Calculated properties

compound, space group, system, functional, remark, result
amorphous SiO2 with 4.1 OH per nm², -, "reaction O-H* + SiH2(NEt2)2 → O-SiH(NEt2)2* + H2 (first ligand exchange), 1.45 nm² cell", r2SCAN+rVV10, one patch of a glass that a learned potential made, slab HOMO energy vs. vacuum after reaction (any gas-phase product removed) -5.39 eV; slab LUMO energy relative to vacuum after the reaction step (any gaseous product removed) -1.50 eV; change in outward dipole moment per cell from the pre-reaction to the post-reaction surface (any gaseous product removed) 0.33 e Å
"initially bare Mo(110), after adsorbing 14.3 F per nm²", -, 0.84 nm² cell, r2SCAN+rVV10, from a provisional projection, "⟨ICOHP⟩ of intact Mo–Mo back bonds, before modification, surface Mo sites taking up 2 added F -2.27 eV; bond-averaged ICOHP for intact back bonds from surface Mo with 2 added F to neighboring Mo, after modification -2.13 eV"
Zn-Zr co-doped wurtzite AlN with 16.7% Zn and 16.7% Zr on the cation sites, -, "stress-free, Al₃₂Zn₈Zr₈N₄₈ SQS supercell, one configuration, monodomain", r²SCAN, not checked against measurements, "piezoelectric coefficient e33 2.01 C/m2; piezoelectric coefficient e31 -0.65 C/m2; piezoelectric coefficient e15 -0.30 C/m2; e31,f -1.56 C/m2"
SnF₄(001) facet, -, "top Sn atom (originally bonded to 6 F) carrying 1 OCH3 (the surface has 1 F fewer), simulation cell with a 1.65 nm² cross-section parallel to the surface", r2SCAN+rVV10, -, Bader charge of the Sn atom 2.76 e; total net charge on the ligands (Bader) -0.49 e; Sn atom outward displacement 0.08 Å; shortest Sn–surface bond length 2.05 Å; number of unbroken bonds between the Sn atom and the surface 4
polar o-HfO₂ with 6.25% of the cations replaced by B and 1.56% of the O sites left vacant as compensation, -, "no applied stress, one SQS realization with cell contents Hf₃₀B₂O₆₃", GGA-PBEsol, not checked against measurements, cell parameter a 5.216 Å; b-axis lattice parameter 5.048 Å; c-axis length 5.024 Å
amorphous Si3N4 with 4.3 NH2 and 4.3 NH per nm², -, "reaction Ru(tmm)(CO)3 → Ru(tmm)(CO)2* + CO (Ru(tmm)(CO)3 = tricarbonyl(trimethylenemethane)ruthenium) at a full inhibitor layer of HCOOH (bound by HCOOH + NH2* → CHO2* + NH3; 4.3 per nm²), 1.16 nm² cell, gas at 10 Pa", transition-state theory on rev-vdW-DF2//r2SCAN+rVV10, not checked against measurements; an unconfirmed saddle; its edge-sharing tetrahedra may be unusually reactive; one patch of a glass that a learned potential made; the slab has a lower form; with estimated vibrations, "log10 of the site-normalized net reaction rate in s⁻¹ at 150 °C, with competing channels neglected -15.3; log10 of the site-normalized net reaction rate in s⁻¹ at 250 °C, with competing channels neglected -12.4; log10 of the site-normalized net reaction rate in s⁻¹ at 350 °C, with competing channels neglected -10.4"
gas-phase ion-pair formation e⁻ + TiCl3(OSiMe3) → TiCl3⁻ + OSiMe3⁺ (rearranged) + e⁻, -, -, r2SCAN-D4//ωB97X-D3(BJ), not checked against measurements, thermochemical threshold at 0 K 9.23 eV
Ba₃Ga₂Al₃, P6₃/mmc, geometry optimized at the r²SCAN level, r2SCAN + SOC, -, "resistivity–mean free path product for transport along a, constant-λ approximation 32.1 ×10⁻¹⁶ Ω m²; resistivity–mean free path product for transport along c, constant-λ approximation 29.6 ×10⁻¹⁶ Ω m²; constant-mean-free-path ρλ (harmonic mean over the three principal axes) 31.2 ×10⁻¹⁶ Ω m²"
CH₃CH(CH₃)NCHCNC(CH₃)CH₃* → CH₃CH(CH₃)NCHCNC(CH₂)CH₃* + H* on Ni(111), -, -, harmonic transition-state theory on rev-vdW-DF2, this method missed its lab check on barriers, "log10 k_fwd (s⁻¹) at 200 °C 5.0; log10 k_fwd (s⁻¹) at 300 °C 6.2; log10 k_fwd (s⁻¹) at 400 °C 7.1; 300 °C reverse rate constant per site at unit coverages, log10(k/s⁻¹) 6.5"
180° polarization domain wall on (213̄0) in wurtzite-structure Al₀.₆₃₀Sc₀.₃₇₀N, -, "IDB* wall with one kink per 2.5 unit cells, moving by kink propagation, one random alloy configuration with 216 sites", r2SCAN+rVV10, -, a-axis lattice constant of the single-domain state 3.280 Å; single-domain lattice parameter c 4.997 Å
complex formation equilibrium NH₃ + [Mn(NH₃)₂(H₂O)₄]²⁺ ⇌ [Mn(NH₃)₃(H₂O)₃]²⁺ + H₂O in aqueous medium, -, -, r2SCAN-D4/SMD//B3LYP-D4 with no outer waters, the same calculation in ωB97M-V/SMD missed its lab check; the method's mean absolute error on like measurements is 8.8 log units, base-10 logarithm of the binding constant K at 25 °C 2.3
bond-breaking step CH₃OH* → CH₂OH* + hydrogen adatom on rhodium (111) with a preadsorbed CH₂CHCH₂ density of 3.0 nm⁻², -, 1.01 nm² of surface per periodic cell, rev-vdW-DF2, this method missed its lab check on clean surfaces' barriers, transition-state energy relative to the adsorbed reactant 0.70 eV; activation energy of the reverse reaction from the separately adsorbed products 0.77 eV
[VOF₄]²⁻ dianion in the aqueous phase, -, "distorted square pyramidal, doublet", ωB97M-V/SMD//B3LYP-D4 with no outer waters, -, HOMO energy level (E_HOMO) -8.587 eV; LUMO energy (may be a diffuse state) 1.032 eV; continuum solvation free energy ΔG_solv -882.2 kJ/mol; dipole moment μ about the centre of mass 0.42 D
gas-phase protolysis Pt(CH3)3Cp + HCl → Pt(CH3)2CpCl + CH4, -, -, ωB97X-D3(BJ), -, "ΔSr(T = 298 K, P = 1 bar) -23.4 J/(mol K); reaction zero-point energy change ΔE_ZPE 7.7 kJ/mol"
"free-standing ZrO₂ slab (parent phase: polar orthorhombic Pca21, orientation: (111), cation layers: 5)", -, "polar axis c, with 1 × (O²⁻ added on the positive face and O²⁻ taken off on the negative face) per 46 Å² cell", one-shot HSE06 on r2SCAN+rVV10 orbitals and geometries, not checked against measurements; the k-mesh can miss a band edge, Eea relative to the bulk conduction-band edge (positively polarised face) 1.45 eV; E_vac − E_CBM(bulk) at the negative polar face 1.26 eV
fully H-covered Si(110) (one terminal H per top Si), -, "Xe atom (no bond to the surface) of reacted XeF2 (split into Xe (with no bond to the surface) and 2 × F (on Si)), 0.80 nm⁻² coverage", HSE06 ΔSCF on r2SCAN+rVV10 geometries, "its lab check passed, but had no case like this; other products may be lower", "Xe 3d5/2 BE (vs. E_vac of the adsorbate-free surface, one-point calibration to experiment) 675.04 eV"
isolated system of one neutral silicon atom and one neutral tungsten atom, -, "lowest electronic state found, head-on collision, vs. center-of-mass energy", scalar-relativistic LDA, "not checked against measurements; lacks spin-orbit coupling, which matters here", minimum internuclear distance at a collision energy of 1 eV 1.695 Å; minimum internuclear distance at a collision energy of 3 eV 1.631 Å; minimum internuclear distance at a collision energy of 10 eV 1.486 Å; minimum internuclear distance at a collision energy of 30 eV 1.284 Å; minimum internuclear distance at a collision energy of 100 eV 1.028 Å
Si-terminated NbSi₂(101̄2) surface with one Si atom at 0.4 Å depth replaced by N, -, nitrogen relaxes away from the ideal site, r2SCAN+rVV10 on rescaled rev-vdW-DF2 geometries, the same calculation in rev-vdW-DF2 missed its lab check on pure metals, "N-on-Si defect formation energy E_f (chemical potentials: gas-phase NH₃ − 3/2 H₂ for N, elemental solid for Si) 1.21 eV; E_seg (vs. equivalent site 4.1 Å deep, negative when this site is preferred) -2.03 eV"
wurtzite GaN, P63mc, "Ru on Ga's site, charge +1, atom: Ga with 4 N at 1.93 to 1.98 Å, 3.2 Å from the defect", r²SCAN, -, ground-state q_Bader(Ga) 1.61 e; defect-induced change in the Bader charge on gallium 0.00 e
HfO₂ (Pca2₁), -, "(011)-oriented film, -2% biaxial strain", r2SCAN+rVV10, -, mean atomic charge of Hf from Bader analysis 2.73 e; mean atomic charge of O from Bader analysis -1.36 e
am-InGaZnO₄, -, "In atom (bonded to 6 O; 2.97 Å from the defect) at interstitial H (charge -1; as H on metal; nearest metals Ga at 1.8 Å, In at 2.0 Å, Ga at 2.9 Å, In at 2.9 Å and In at 3.0 Å)", HSE06 on r2SCAN geometries, "such values missed their lab check, which had only other elements; a learned potential made the glass; usually not the lowest form at this charge", indium-115 quadrupolar coupling C_Q -141 MHz
zinc-blende SiGe, F-43m, "interstitial C, an ordered alloy, in its lowest form at each charge", r²SCAN, not checked against measurements, "ΔV_rel (q = -1, EF = EV) 8.7 Å³; relaxation volume (charge state -1, electron reservoir at the CBM) 11.5 Å³; lowest (most negative or least positive) strain derivative of the formation energy among defect orientations, (001) biaxial tension, charge state -1, Fermi level at the valence band maximum -153 meV/%; maximum dE_f/dε over defect orientations for biaxial tensile strain in the (001) plane, q = -1, EF at the VBM 127 meV/%; strain sensitivity of the defect formation energy under [110] uniaxial tensile stress, signed minimum over orientations (q = -1, Fermi level at VBM) -75 meV/%; strain coefficient of the formation energy (tension positive) for uniaxial loading along [110] with free lateral relaxation, most positive over orientations, charge -1, Fermi level at EV 111 meV/%"
gas-phase reaction HfCp2Cl2 + Si(OH)(NH2)3 → Hf(OSi(NH2)3)CpCl2 + CpH, -, second reactant: a molecular model of a silanol on nitride; surface modeled: silicon nitride, r2SCAN-D4//ωB97X-D3(BJ), not checked against measurements, ΔrH(298 K) -27.9 kJ/mol
Li₂MgIn, Fm3̄m, -, RPBE + Boltzmann transport with electron-phonon scattering, the same calculation in r2SCAN missed its lab check, "phonon-limited electrical resistivity at 295 K 10.2 μΩ cm; carrier mean free path of the electrons at 295 K, as the ρλ product over the electron-phonon resistivity 11.4 nm"